Simulation summary

[r2SCAN+rVV10] shorted metal-ferroelectric-metal structure of Pca2_1 ZrO2(001) with N-terminated MoN(0001) as top and bottom electrodes, 8 cation planes thick, NiAs-type MoN strained to fit the film, abrupt single-domain model, polarization counted from cubic fluorite, at the interface that the polarization points away from (remark: not checked against measurements; the electrode is strained by up to 7.6%; an electrode reconstructed): O(film)–Mo(electrode) contacts per unit interface area = 7.5 per nm², smallest interatomic separation between film-side O and electrode-side Mo = 2.02 Å, interatomic distance averaged over O(film)···Mo(electrode) contacts = 2.02 Å, Zr(film)–Mo(electrode) contacts per unit interface area = 11.3 per nm², smallest interatomic separation between film-side Zr and electrode-side Mo = 3.22 Å, interatomic distance averaged over Zr(film)···Mo(electrode) contacts = 3.68 Å
[PBE0-D3(BJ)] gas-phase reaction TaF4(NiPr2) → TaHF4 + iPrN=CMe2 (remark: not checked against measurements; the saddle lies below the separated products): one-step enthalpy of the transition state relative to the reactants at 298 K = 174.9 kJ mol⁻¹, activation entropy ΔS‡ at T = 298 K and p = 1 bar for a single step = -12 J/(mol K)
[B2GP-PLYP-D3(BJ)//ωB97X-D3(BJ)] gas-phase dissociative ionization e⁻ + Mo(vinyl)F5 → MoF5 + C2H3⁺ + 2 e⁻ (remark: not checked against measurements): thermochemical onset at 0 K = 10.06 eV
[r2SCAN+rVV10//rev-vdW-DF2] conversion of adsorbed Ru(OH)F4 and adsorbed hydrogen into adsorbed RuF4 and adsorbed H2O on Ru(0001) (remark: the same calculation in rev-vdW-DF2 missed its lab check; the saddle is only one stage's, and another may be higher; DFT didn't follow the whole path): activation energy relative to the separately adsorbed reactants = 1.32 eV
[PBE0-D3(BJ)//ωB97X-D3(BJ)] gaseous GaBr2I, name: dibromoiodogallium (remark: not checked against measurements): adiabatic ionization energy = 9.67 eV, adiabatic electron affinity (AEA) = 2.10 eV
[RPBE-D3//r2SCAN+rVV10] HfCl4 adsorbed on AlN(10-10) carrying a single NH2 on every top-layer Al and a single H on every top-layer N, molecularly adsorbed at 1.08 per nm² (remark: not checked against measurements): adsorption energy, defined as E(adsorbate/surface) − E(surface) − E(free adsorbate) = -1.98 eV
[B2GP-PLYP-D3(BJ)//ωB97X-D3(BJ)] electron-attachment-induced cleavage of vapor-phase BCl2(NSi2H6) into neutral BCl(NSi2H6) and the atomic chlorine anion (remark: not checked against measurements): thermochemical onset at 0 K = 1.55 eV
[rev-vdW-DF2//r2SCAN+rVV10] a-Ta2O5 with a surface OH coverage of 4.7 per nm², reaction O-H* + HfCpCl3 → O-Hf(C5H5)Cl2* + HCl (HfCpCl3 = trichloro(cyclopentadienyl)hafnium), slab cell with a surface area of 1.27 nm² (remark: r2SCAN+rVV10 missed its lab check on barriers; includes a surface proton's move; one patch of a glass that a learned potential made; other bonds change too; the slab has a lower form): reaction barrier from the adsorbed state = 0.95 eV